DFT-HSE06 gives LiLa2O2(AsO4) (P-1) a calculated E_gap of 5.3 eV.
DFT-r2SCAN predicts that the (111) face of BaHgGeTe4 (Ama2) has a surface energy γ of 0.3 J m⁻².
G0W0@r2SCAN (with r2SCAN's spin-orbit coupling added) gives Zn2BeO3 (Cmc21) a calculated smallest direct gap from G0W0 with spin-orbit coupling of 4.66 eV and a calculated direct QP gap minus fundamental QP gap (G_0W_0, SOC included) of 0.00 eV.
DFT-r2SCAN gives the (221) surface of AuCu3-type YSn3 (Pm-3m) a surface energy γ of 0.5 J m⁻².
r2SCANh predicts that Ge2SeS (R3m) has a formation energy of -0.2 eV per atom.
r2SCAN+rVV10 gives KInSe (Pmn21) a bulk modulus of 21 GPa.
DFT-r2SCAN gives TlBiHf2(BO3)4 (R-3) a bulk modulus of 86 GPa.
r2SCAN+U gives the (10-14) face of Tl3Ni4InO14 (R-3m) (no spin) an ionisation energy of 5.2 eV.
r2SCAN, from the optical spectrum gives Ho2NiGe6 (Amm2) a conduction-electron plasma energy of 4.14 eV.
phonons alone in r2SCAN, at 300 K predicts that La2Zn3Al5 (P4mm) (spin-orbit: if heavy) has a r2SCAN electron-phonon resistivity at 300 K, SOC-corrected where applicable of 22.93 μΩ cm and an electron MFP at 300 K (r²SCAN, incl. SOC correction if any) of 13.5 nm.
DFT-r2SCAN gives BeAu2SiSe4 (I222) a formation energy of -0.4 eV per atom.
DFT-r2SCAN predicts that Sc2B2Se (P-6m2) (spin-orbit: if heavy) has a r2SCAN resistivity of a square wire of width 8 nm at 300 K, including any spin-orbit correction of 24.5 μΩ cm.
DFT-r2SCAN gives TiNb3O6 (R-3) a volume of 13 Å^3/atom.
DFT-r2SCAN gives Mn3FeGe4 (R3) a shear modulus of 58 GPa and a modulus of elasticity of 144 GPa.
DFT-HSE06 predicts that KYCu2B2S6 (P-3) has a calculated minimum direct band gap of 2.98 eV and a D_calc of 2.79 g cm⁻³.
DFT-r2SCAN predicts that ScCdSbTe (P63mc) has a formation energy of -0.8 eV per atom.
DFT-r2SCAN gives Cs4CdGa12Bi6P4 (I-43m) a net magnetization of 0.0 μB/atom.
DFT-r2SCAN predicts that the (10-14) face of MgGeSe2 (R-3m) has an ionisation energy of 4.5 eV.
DFT-r2SCAN predicts that CoNiBe6 (Fm-3m) has a D_calc of 4.27 g cm⁻³, an energy above the convex hull of competing phases of 51 meV atom⁻¹, an E_coh of 4.23 eV per atom and a N(EF) of 0.39 per eV per atom.
r2SCAN+rVV10 gives YbBe2P2 (P-3m1) a volume of 15 Å^3/atom.
r2SCAN+rVV10 gives Nb3TeI3Cl4 (P3m1) a formation energy of -1.1 eV per atom.
a fit to the RPA's screening (on r2SCAN's bands) gives tantalum dioxybromide (Cmcm) a screening wavenumber of 1.23 Å⁻¹.
DFT-HSE06 gives Tl4CdNb2O8 (C2/m) a net magnetization of 0.0 μB/atom.
DFT-r2SCAN gives MgZnNBr (Pna21) (remark: without LO-TO splitting) a maximum zone-center phonon frequency (no LO-TO splitting) of 723 cm-1.
the Bethe-Salpeter equation (on r2SCAN's bands) gives Na4SnP6O18 (P1) (gap: G0W0) a S1 exciton binding energy (BSE) of 1.385 eV, an energy of the first bright exciton relative to the lowest singlet exciton of 0.000 meV, an E(first non-dark singlet) − E(S1) of 0.000 meV, a total oscillator strength f_tot of the first bright exciton of 1.28 per nm³, an oscillator strength of the first bright exciton along its strongest polarization direction of 3.8 per nm³ and an exciton singlet–triplet splitting of 1521.8 meV.
r2SCAN+rVV10 gives K2In2BiSb (C2/m) a bandwidth of hyperbolic dispersion of 0.00 eV, a CIELAB chroma of 2, a L* of 71, a redness (a*) of -1, a yellowness (b*) of -2 and a solar absorptance of a flat surface of 59 %.
DFT-r2SCAN gives CaSnN2 (R-3m) a volume of 13 Å^3/atom.
DFT-r2SCAN predicts that SrBi4Nb2O11Te (Pmc21) has a volume of 16 Å^3/atom.
Boltzmann equation in r2SCAN predicts that Cu3Mg2SbO6 (R-3c) has a wave-like tunneling fraction of the lattice thermal conductivity at 300 K from the Boltzmann transport equation with r2SCAN of 2.78 %, a κL,max/κL,min at 300 K (r2SCAN, BTE) of 1.23, a lattice thermal conductivity along the least conductive direction at 300 K (r2SCAN) of 14.4 W m-1 K-1, a mean fractional phonon linewidth at T = 300 K from r²SCAN Boltzmann transport calculations of 1.14 % and a κl,avg (300 K, phonon BTE, r2SCAN) of 15.47 W m-1 K-1.
DFT-HSE06 predicts that Ba4ZrTi2SnO12 (R-3m) has a volume of 13 Å^3/atom.
DFT-r2SCAN predicts that LiCaBr5 (Pnma) has a formation energy of -1.4 eV per atom.
DFT-r2SCAN predicts that ZnAl2ZrN4 (Pc) has a volume of 12 Å^3/atom.